Simulation summary

trigonal ordered LaAgSn0.5Si0.5 (No. 156) by r2SCAN → plasmonic quality −ε1/ε2 at 633 nm 0.01, sunlight absorbed by an opaque piece 48 %, daylight through a 10 nm film 28 %, width of hyperbolic range 0.00 eV, mean interband ε2 from 800 to 2500 nm 21
CaMgTe2 (R-3m) by r2SCAN+rVV10 → shear modulus 28.4 GPa, Young's modulus 70.7 GPa, Poisson ratio 0.25, density 4.59 g/cm³, hydrostatic bulk modulus 46.3 GPa, universal anisotropy index 0.07
tetragonal SnGa4Ag3Ba2 (No. 115) by r2SCAN → colour CIELAB (L*) 79, colour CIELAB (a*) 2, colour CIELAB (b*) 3, colour CIELAB (C*) 3
Ti3PtAl2N (Fd-3m) by r2SCAN → states at the Fermi level per eV per atom of its element (Ti 3d) 0.66, states at the Fermi level per eV per atom of its element (Pt 5d) 0.15, states at the Fermi level per eV per atom of its element (Al 3p) 0.19, states at the Fermi level per eV per atom of its element (N 2p) 0.025
cubic CuTl2AsCl6 (No. 225) by r2SCAN → volume 24.6 Å³/atom
tetragonal TlPd6Pa (No. 123) by r2SCAN → volume 17.1 Å³/atom
monoclinic Nd2LaCs3Se6 (No. 12) by r2SCAN+rVV10 shifted to the HSE06 gap → refractive index at long wavelengths 2.27, electronic permittivity 5.14, refractive index at 589 nm 2.42, birefringence at long wavelengths 0.090, birefringence at 589 nm 0.126, Abbe number 9.8
tetragonal InRhPt2 (No. 139) by r2SCAN → interband ε2 (3 eV) 14, interband ε2 (5 eV) 6.0